DFT results

Calculations on a PtSSe (S-Pt-Se from the bottom) on ZrS2 bilayer with both layers on AbC sites (stacking listed bottom to top, anions in uppercase, layers strained to a common in-plane lattice constant) with rev-vdW-DF2 with spin-orbit coupling (remark: not checked against measurements) yield a valence band maximum relative to the vacuum above (at 0.28 of the way from Γ to K) of -5.457 eV, a share of the valence band maximum on layer 1 from the bottom of 19 %, a share of the valence band maximum on layer 2 from the bottom of 81 %, a conduction band minimum relative to the vacuum above (at M) of -4.925 eV, a share of the conduction band minimum on layer 1 from the bottom of 99 % and a share of the conduction band minimum on layer 2 from the bottom of 1 %.
With rev-vdW-DF2, we obtain for a bilayer of GaSe-type GaInSe2 (Se-In-Ga-Se from the bottom) on GaSe-type GaInSe2 (Se-Ga-In-Se from the bottom) in AbbA BaaB stacking (sites lettered from the bottom, anions in capitals) (remark: not checked against measurements) a valence band maximum relative to the vacuum above of -5.694 eV and a conduction band minimum relative to the vacuum above of -4.722 eV.